Calculated properties

formula; space group; case; functional; result
ZrCuGe; Pnma; Ti substituting for Zr (Ti_Zr), substitution level 1/8; MACE-MPA-0 (machine-learned potential); substitution energy 0.57 eV
SnPtS3Se; Cm; 2D sheet, N = 3 layers; HISS+SOC; theoretical smallest direct gap 2.225 eV